Computed values

a freestanding ZrO2 membrane with (001) faces and 2 cation layers, derived from the polar oIII polymorph (Pca2_1) (polar axis c, bare, faces named by its polarization as cut) was studied in r²SCAN+rVV10 (remark: not checked against measurements; the film left that phase as it relaxed, and what it became depends on the search), where its excess energy per surface area (mean of both faces, relative to the crystal) equals 1.559 J/m², its energy relative to the bulk monoclinic (P21/c) phase equals 1333.7 meV per cation and its vacuum level at the polarization's positive face minus that at its negative face equals 0.00 eV.

a freestanding Hf0.5Zr0.5O2 membrane with (101) faces and 3 cation layers, derived from the tetragonal P42/nmc polymorph (indexed on a 3.6 × 3.6 × 5.2 Å cell, Hf and Zr in alternate planes, with 4 × (O replaced by 2 F) on each face per 45 Å² cell) was studied in r²SCAN on r²SCAN+rVV10 geometries (remark: not checked against measurements; the film left that phase as it relaxed, and what it became depends on the search; the phase may yet survive in DFT), where its excess energy per surface area (mean of both faces, relative to the crystal and free HF and H2O at 0 K) equals -1.146 J/m², its energy relative to the bulk monoclinic (P21/c) phase and free HF and H2O at 0 K equals -423.4 meV per cation, its energy change from the bare film (per O replaced by 2 F, taking up HF and giving off H2O, negative if favorable) equals -1.696 eV and its magnitude of the difference between its faces' vacuum levels equals 0.90 eV.

a freestanding HfO2 membrane with (100) faces and 2 cation layers, derived from the centrosymmetric Pbcn polymorph (indexed on a 4.9 × 5.7 × 5.2 Å cell, bare) was studied in PBEsol on r²SCAN+rVV10 geometries (remark: not checked against measurements; the film left that phase as it relaxed, and what it became depends on the search), where its excess energy per surface area (mean of both faces, relative to the crystal) equals 1.294 J/m², its energy relative to the bulk monoclinic (P21/c) phase equals 1332.7 meV per cation and its magnitude of the difference between its faces' vacuum levels equals 0.00 eV.